Calculated properties

At the B2GP-PLYP-D3(BJ)//ωB97X-D3(BJ) level, the gas-phase dissociative ionization e⁻ + MoO2(Me-amd) → MoO(Me-amd)⁺ + O + 2 e⁻ (Me-amd: N,N'-dimethylacetamidinato) (remark: not checked against measurements) shows a thermochemical threshold energy at 0 K of 13.26 eV.